Simulation summary

With r2SCAN, we obtain for AgAl in P-6m2 a plasma frequency of 6.63 eV, a rms Fermi velocity of 11.3 ×10⁵ m/s, a resistivity times mean free path of 13.4 ×10⁻¹⁶ Ω m², a lowest plasma frequency of 6.54 eV, a highest plasma frequency of 6.82 eV and a resistivity times mean free path along best axis of 12.5 ×10⁻¹⁶ Ω m². With r2SCAN, we obtain for yttrium nickel germanide (YNi2Ge2) in I4/mmm a plasma frequency of 4.93 eV, a rms Fermi velocity of 5.00 ×10⁵ m/s, a resistivity times mean free path of 11.2 ×10⁻¹⁶ Ω m², a lowest plasma frequency of 4.46 eV, a highest plasma frequency of 5.76 eV and a resistivity times mean free path along best axis of 9.25 ×10⁻¹⁶ Ω m². Calculations on lanthanum palladium antimonide (La2Pd12Sb7) in P-3 with r2SCAN yield a plasma frequency of 2.76 eV, a rms Fermi velocity of 4.15 ×10⁵ m/s, a resistivity times mean free path of 28.6 ×10⁻¹⁶ Ω m², a lowest plasma frequency of 2.04 eV, a highest plasma frequency of 3.81 eV and a resistivity times mean free path along best axis of 16.1 ×10⁻¹⁶ Ω m². With r2SCAN, we obtain for Y10Ge3Se7 in C2/m a plasma frequency of 3.91 eV, a rms Fermi velocity of 6.91 ×10⁵ m/s, a resistivity times mean free path of 23.0 ×10⁻¹⁶ Ω m², a lowest plasma frequency of 3.80 eV, a highest plasma frequency of 4.07 eV and a resistivity times mean free path along best axis of 21.3 ×10⁻¹⁶ Ω m². Calculations on ZrCuGe2 in P4/nmm with r2SCAN yield a plasma frequency of 4.53 eV, a rms Fermi velocity of 5.73 ×10⁵ m/s, a resistivity times mean free path of 14.7 ×10⁻¹⁶ Ω m², a lowest plasma frequency of 3.55 eV, a highest plasma frequency of 4.95 eV and a resistivity times mean free path along best axis of 12.6 ×10⁻¹⁶ Ω m². With r2SCAN, we obtain for the Zr-Cr-Al compound ZrCrAl5 in P4/mmm a plasma frequency of 4.89 eV, a rms Fermi velocity of 6.65 ×10⁵ m/s, a resistivity times mean free path of 14.4 ×10⁻¹⁶ Ω m², a lowest plasma frequency of 4.74 eV, a highest plasma frequency of 5.17 eV and a resistivity times mean free path along best axis of 12.5 ×10⁻¹⁶ Ω m². With r2SCAN, we obtain for HfZr2Ni2 in P4/mbm a plasma frequency of 2.68 eV, a rms Fermi velocity of 2.11 ×10⁵ m/s, a resistivity times mean free path of 15.7 ×10⁻¹⁶ Ω m², a lowest plasma frequency of 2.15 eV, a highest plasma frequency of 3.51 eV and a resistivity times mean free path along best axis of 9.11 ×10⁻¹⁶ Ω m². With r2SCAN, we obtain for the La-Y-Co compound LaY2Co9 in R-3m a plasma frequency of 2.83 eV, a rms Fermi velocity of 2.27 ×10⁵ m/s, a resistivity times mean free path of 18.0 ×10⁻¹⁶ Ω m², a lowest plasma frequency of 2.54 eV, a highest plasma frequency of 3.34 eV and a resistivity times mean free path along best axis of 13.7 ×10⁻¹⁶ Ω m². Calculations on the La-Mg-Pd-Sn compound LaMgPd4Sn2 in R-3m with r2SCAN yield a plasma frequency of 5.17 eV, a rms Fermi velocity of 6.34 ×10⁵ m/s, a resistivity times mean free path of 12.5 ×10⁻¹⁶ Ω m², a lowest plasma frequency of 3.53 eV, a highest plasma frequency of 5.82 eV and a resistivity times mean free path along best axis of 9.94 ×10⁻¹⁶ Ω m². Calculations on Mn5Ir in Amm2 with r2SCAN yield a plasma frequency of 2.17 eV, a rms Fermi velocity of 1.88 ×10⁵ m/s, a resistivity times mean free path of 21.8 ×10⁻¹⁶ Ω m², a lowest plasma frequency of 1.77 eV, a highest plasma frequency of 2.51 eV and a resistivity times mean free path along best axis of 17.1 ×10⁻¹⁶ Ω m². With r2SCAN, we obtain for the Mg-Ir-Pd-Zn compound Mg2Ir2PdZn5 in P4/mbm a plasma frequency of 4.02 eV, a rms Fermi velocity of 4.93 ×10⁵ m/s, a resistivity times mean free path of 16.6 ×10⁻¹⁶ Ω m², a lowest plasma frequency of 3.59 eV, a highest plasma frequency of 4.77 eV and a resistivity times mean free path along best axis of 14.2 ×10⁻¹⁶ Ω m². Calculations on yttrium gold telluride (Y7Au2Te2) in Imm2 with r2SCAN yield a plasma frequency of 2.34 eV, a rms Fermi velocity of 3.04 ×10⁵ m/s, a resistivity times mean free path of 29.3 ×10⁻¹⁶ Ω m², a lowest plasma frequency of 1.21 eV, a highest plasma frequency of 3.66 eV and a resistivity times mean free path along best axis of 12.7 ×10⁻¹⁶ Ω m².